Computed values

compound; system; theory; minimum Zr–O bond length [Å]; length of the longest zirconium–oxygen bond [Å]
hydroxylated monoclinic ZrO2(001), with 7.5 bridging OH per nm²; "surface Zr atom (bonded to 7 O; 1.5 Å below the surface's top heavy atom; one of 4 alike)"; r2SCAN+rVV10; 2.02; 2.29